Within PBEsol+SOC, the (100) face of Al4Co2CuRu (space group I4/mmm, no. 139) (t_film = 3.9 Å) is found to have a magnetic moment of 0.3 μB/atom.